Computed values

At the r2SCAN level, zinc silicate [I-42d, #122] shows a computed direct band gap of 3.49 eV. In the lab, Zn2SiO4 (willemite, R-3) shows a band gap of 5.4 eV.
At the HSE06 level, LiTaWO6 [P-421m] shows a computed direct band gap of 4.55 eV.
According to HSE06, radium nitrate [Pnma, #62] has a computed direct band gap of 5.29 eV.
At the r²SCAN+U level, CsNaMnAs2O6 [P2_1/c, #14] shows a computed direct band gap of 3.42 eV and a computed electronic band gap Eg with SOC included of 3.38 eV.
According to r2SCAN, half-Heusler ZrPtSn has a computed direct band gap of 1.88 eV.
At the HSE06 level, Rb2CuCl3 [Pnma] shows a computed direct band gap of 3.83 eV and a computed electronic band gap Eg with SOC included of 3.79 eV.
According to HSE06, LiAlTeSe [Pna2_1, #33] has a computed direct band gap of 3.73 eV.
At the HSE06 level, Y7As3Se6 [R-3] shows a computed direct band gap of 1.93 eV and a computed electronic band gap Eg with SOC included of 0.85 eV.
According to HSE06, NaSnP [R-3m, #166] has a computed direct band gap of 0.66 eV.
According to HSE06, AgZn2AlTe4 [I-42m, #121] has a computed direct band gap of 2.08 eV and a computed electronic band gap Eg with SOC included of 1.83 eV.
According to HSE06, Ba2HfZrO6 [Fm-3m] has a computed direct band gap of 4.91 eV and a computed electronic band gap Eg with SOC included of 4.86 eV.
According to r2SCAN, La2AlRhO6 [P2_1/m, #11] has a computed direct band gap of 1.29 eV.